Calculated properties

At the HISS level, the Os$_{Ga}$ defect in zinc blende gallium arsenide (F$\bar{4}$3m) (μ$_{tot}$(q = +1) = 0 μB, μ$_{tot}$(q = 0) = 1 μB) (remark: this method missed its lab check) shows a trap level E$_{t}$ − E$_{v}$ (1+/0) of 0.82 eV and a trap depth E$_{c}$ − E$_{t}$ (1+/0) of 0.90 eV.
At the TASK on r2SCAN geometries level, cubic BN (F-43m) doped with Si on 3.12% of the B sites (2.7×10²¹ cm⁻³) (periodically repeated neutral dopants, lattice constants fixed at the undoped r2SCAN values, no SOC) (remark: not checked against measurements) shows an E$_{F}$ − E$_{CBM}$ of the pure host at equal electron concentration with a homogeneous compensating background charge of 0.790 eV.
At the r2SCAN meta-GGA level, a Ga atom (bonded to 5 O; 3.54 Å from the defect) at an O vacancy (charge 0; the missing O was bonded to 1 In and 2 Ga; nearest metals Ga at 1.5 Å, In at 1.9 Å, Ga at 2.2 Å, Ga at 3.4 Å and Ga at 3.5 Å) in amorphous In-Ga-Zn-O (In:Ga:Zn = 3:2:1) (remark: not checked against measurements; a learned potential made the glass; with the core hole its sign may differ) shows a Ga 1s binding energy shift in the initial-state approximation, relative to the Ga mean in the pristine film of -0.20 eV and an initial-state gallium 1s core-electron binding energy minus that of the same atom without the defect of -0.09 eV.
According to DD-PBE0 on HSE06 geometries, B on Mg's site next to N on O's site in MgO (Fm-3m) (charge -1, spin 1/2, about Cs symmetry, nucleus: O with 1 B at 1.50 Å and 5 Mg at 2.10 to 2.35 Å, 1.5 Å from the atom with the most spin) (remark: this charge is never the stable one) has a ¹⁷O isotropic hyperfine coupling constant of -92.6 MHz, a ¹⁷O anisotropic hfi parameter (A∥ − a)/2 of -8.02 MHz, a ¹⁷O NQCC of -3.89 MHz and a N↑ − N↓ in the atom's Voronoi cell of 0.055 electrons.
At the PBE0-D3(BJ)/SMD//B3LYP-D4 level, the aqueous oxidation of the Ge-Si bond of Ge(SiH3)2(OH)-SiH3 (a cluster model of SiGe) by H2O2 with NH3 (3 further explicit waters, etchant at 1 mol/L, its parts already together, multistep oxidation) (remark: this method missed its lab check; the change with temperature is unreliable; ωB97M-V's barriers for Ge and SiGe are far above those from measured etch rates) shows a log10 of the Eyring rate constant per bond (s⁻¹) at 80 °C and 1 M preassociated etchant of 3.8.
At the r2SCAN meta-GGA level, an O atom (bonded to 1 In and 2 Ga; 3.13 Å from the defect) at interstitial H (charge -1; as a hydroxyl; nearest metals Ga at 2.5 Å, Ga at 2.6 Å, In at 2.6 Å, Ga at 2.8 Å and In at 2.8 Å) in amorphous In-Ga oxide (In:Ga = 1:2) (remark: such values missed their lab check; a learned potential made the glass; metals trap two of the electrons, and in HSE06 such forms are almost never as stable as charge +1; includes a lasting rearrangement of the glass) shows a C_Q (e²qQ/h) of ¹⁷O of 4.58 MHz and an asymmetry parameter of the nuclear quadrupole interaction of 0.48.
According to r2SCAN meta-GGA, an added La atom in a-HfO$_{2}$ (q = +3 e, averaged over the simulation cells) (remark: a learned potential made the glass) has a QTAIM charge of La at the transition state of migration of 2.06 e, a total magnetic moment at the transition state of migration of 0.0 μ_B, a first-neighbor distance of La at the saddle point for migration of 2.17 angstrom and an E$_{strain}$ of the glass (transition state of migration) of 8.37 eV.
At the r2SCAN with a full core hole level, an O atom (of a hydroxyl; neighbours Zn at 2.05 Å (which has 4 O), In at 2.22 Å (5 O), In at 2.25 Å (6 O); H at 0.966 Å; 0.97 Å from the defect) at interstitial H (charge +1; as a hydroxyl; nearest metals Zn at 2.5 Å, In at 2.8 Å, In at 2.8 Å, Ga at 3.0 Å and In at 3.1 Å) in amorphous InGaZnO$_{4}$ quenched at 270 K/ps (remark: such values missed their lab check; a learned potential made the glass) shows an E$_{onset}$(with defect) − E$_{onset}$(without defect) for the same atom's O K-edge absorption of 2.56 eV and a shift in the center of gravity of the O K-edge absorption relative to the same atom without the defect of 0.94 eV.